Computed values

| crystal | case | method | remark | tr(ε$_{∞}$)/3 |
|---|---|---|---|---|
| HfO$_{2}$ (polar orthorhombic, Pca2_1) co-doped with Y on 6.25% and Si on 3.12% of cation sites, with charge-compensating vacancies on 1.56% of the O sublattice | fully relaxed, single Hf$_{29}$Y$_{2}$SiO$_{63}$ SQS | r2SCAN+rVV10 | not checked against measurements | 4.61 |
| Hf$_{0.5}$Zr$_{0.5}$O$_{2}$, tetragonal, S.G. P42/nmc | ε$_{xx}$ = ε$_{yy}$ = -3% referred to the polar phase's (011) plane, this phase's own lowest-energy orientation, one SQS realization, Hf$_{16}$Zr$_{16}$O$_{64}$ | r2SCAN meta-GGA | not checked against measurements; the tetragonal cell is distorted, and is tetragonal only on average | 4.65 |
| P42/nmc tetragonal HfO$_{2}$ containing 6.25% aluminum and 6.25% tantalum on the metal sites | ε$_{xx}$ = ε$_{yy}$ = 0% referred to the polar phase's (001) plane, this phase's own lowest-energy orientation, one SQS realization, Hf$_{28}$Al$_{2}$Ta$_{2}$O$_{64}$ | DFT (PBEsol) | not checked against measurements; the tetragonal cell is distorted, and is tetragonal only on average | 5.01 |
| polar orthorhombic (Pca21) HfO2 with In on 18.8% of the cation sites and compensating vacancies on 4.69% of the O sites | stress-free, one quasi-random Hf26In6O61 cell | r2SCAN+rVV10 | not checked against measurements | 4.63 |
| t-Hf$_{0.5}$Zr$_{0.5}$O$_{2}$:Sr (P42/nmc) with 6.25% Sr on the cation sublattice and 3.12% charge-compensating V_O on the O sublattice | ε$_{xx}$ = ε$_{yy}$ = 0% referred to the polar phase's (111) plane, this phase's own lowest-energy orientation, one SQS realization, Hf$_{15}$Zr$_{15}$Sr$_{2}$O$_{62}$ | r2SCAN meta-GGA | not checked against measurements; the tetragonal cell is distorted, and is tetragonal only on average | 4.78 |
| tetragonal (P42/nmc) Hf0.5Zr0.5O2 with Ge on 6.25% of the cation sites | clamped to the polar phase's (111) plane at +1% biaxial strain, in its own lowest orientation, one quasi-random Hf15Zr15Ge2O64 cell | r2SCAN meta-GGA | not checked against measurements; the tetragonal cell is distorted, and is tetragonal only on average | 4.81 |
| polar orthorhombic (Pca21) ZrO2 with Sc on 12.5% of the cation sites and compensating vacancies on 3.12% of the O sites | stress-free, one quasi-random Zr28Sc4O62 cell | r2SCAN+rVV10 | not checked against measurements; the polar phase is strongly distorted | 4.94 |
| t-Hf$_{0.5}$Zr$_{0.5}$O$_{2}$:Lu (P42/nmc) with 6.25% Lu on the cation sublattice and 1.56% charge-compensating V_O on the O sublattice | ε$_{xx}$ = ε$_{yy}$ = +2% referred to the polar phase's (111) plane, this phase's own lowest-energy orientation, one SQS realization, Hf$_{15}$Zr$_{15}$Lu$_{2}$O$_{63}$ | DFT (PBEsol) | not checked against measurements; the tetragonal cell is distorted, and is tetragonal only on average | 5.25 |
| vacancy-compensated Ca-doped Hf$_{0.5}$Zr$_{0.5}$O$_{2}$ (monoclinic, P21/c) with 9.38% Ca on cation sites and 4.69% vacancies on O sites | fully relaxed, single Zr$_{15}$Hf$_{14}$Ca$_{3}$O$_{61}$ SQS | DFT-LDA | not checked against measurements | 4.92 |
| P42/nmc tetragonal HfO$_{2}$ containing 6.25% silicon on the metal sites | fully relaxed, single Hf$_{30}$Si$_{2}$O$_{64}$ SQS | HSE06 hybrid DFT | not checked against measurements; the tetragonal cell is distorted, and is tetragonal only on average; the cell is held, and may deform if free | 4.35 |
| monoclinic (P21/c) ZrO2 with Ba on 3.12% of the cation sites and compensating vacancies on 1.56% of the O sites | stress-free, one quasi-random Zr31BaO63 cell | HSE06 hybrid DFT | not checked against measurements | 4.49 |
| yttrium and germanium co-doped monoclinic Hf$_{0.5}$Zr$_{0.5}$O$_{2}$ (P21/c) on 12.5% and 6.25% of cation sites respectively, with 3.12% of O sites vacant for charge compensation | fully relaxed, single Hf$_{13}$Zr$_{13}$Y$_{4}$Ge$_{2}$O$_{62}$ SQS | HSE06 hybrid DFT | not checked against measurements | 4.22 |
| tetragonal (P42/nmc) HfO2 with Ba on 6.25% of the cation sites and compensating vacancies on 3.12% of the O sites | clamped to the polar phase's (001) plane at +2% biaxial strain, in its own lowest orientation, one quasi-random Hf30Ba2O62 cell | DFT-LDA | not checked against measurements; the tetragonal cell is distorted, and is tetragonal only on average | 5.05 |
| P42/nmc tetragonal ZrO$_{2}$ containing 6.25% silicon on the metal sites | ε$_{xx}$ = ε$_{yy}$ = +1% referred to the polar phase's (111) plane, this phase's own lowest-energy orientation, one SQS realization, Zr$_{30}$Si$_{2}$O$_{64}$ | DFT (PBEsol) | not checked against measurements; the tetragonal cell is distorted, and is tetragonal only on average | 5.39 |
| vacancy-compensated Be-doped ZrO$_{2}$ (monoclinic, P21/c) with 9.38% Be on cation sites and 4.69% vacancies on O sites | fully relaxed, single Zr$_{29}$Be$_{3}$O$_{61}$ SQS | r2SCAN+rVV10 | not checked against measurements | 4.61 |
| (Gd, Ta) co-doped monoclinic HfO$_{2}$ (P21/c) with 6.25% Gd and 6.25% Ta on the cation sites | fully relaxed, single Hf$_{28}$Gd$_{2}$Ta$_{2}$O$_{64}$ SQS | DFT (PBEsol) | not checked against measurements | 5.00 |